| formula | symmetry | method | mean interatomic distance between rhodium and its 8 nearest neighbouring atoms [Å] | mean interatomic distance between ruthenium and its 8 nearest neighbouring atoms [Å] |
|---|---|---|---|---|
| Mg₄RuRhIrAu | #10 | DFT-r2SCAN | 2.706 | 2.705 |